DFT results

r2SCAN, with a core hole predicts that Ta2NiH3 [Cc] (element: Ta) has a mean Ta 4f7/2 binding energy with a core hole of 22.99 eV and a range of the Ta 4f7/2 binding energies over the sites of 0.08 eV.